Calculations on δ′-Al3Li in Pm-3m with PBEsol + Boltzmann transport with electron-phonon scattering (remark: the same calculation in r2SCAN missed its lab check on Hall coefficients for a constant mean free path) yield a weak-field ordinary Hall coefficient at 295 K of 0.212 ×10⁻¹⁰ m³/C and a lattice-scattering-limited Hall mobility at 295 K of 4.5 cm² V⁻¹ s⁻¹.
With rev-vdW-DF2 + harmonic transition-state theory, we obtain for outward diffusion of O at the Ir(111) surface (the most weakly bound atom of an adsorbed layer of 10.3 O atoms/nm² (6 per cell), with the others left on the surface, from its most stable site up to 2.15 Å deep to that on the surface) (remark: not checked against measurements; the saddle leads to a state with a displaced host atom) a decimal logarithm of the rate constant k in reciprocal seconds at 200 °C of 10.1, a decimal logarithm of the rate constant k in reciprocal seconds at 300 °C of 10.6 and a decimal logarithm of the rate constant k in reciprocal seconds at 400 °C of 11.0.
With r2SCAN, we obtain for 1/2[1-10](111) slip in Au in Fm-3m (remark: not checked against measurements) an unstable stacking fault energy γ_usf with in-plane relaxation also allowed of 75.3 mJ/m² and a fractional slip displacement at the energy maximum, with lateral as well as normal relaxation of 0.28.
With r2SCAN, we obtain for Si-terminated fluorite-type NiSi2(111) with one Ni adatom per surface cell (termination with the outermost layer 0.78 Å above the (Ni) layer beneath it, 151 Å² surface supercell) (remark: not checked against measurements) a k∥-conserving fraction of electron reflection of 0.94 and an interband reflection fraction for electrons of 0.24.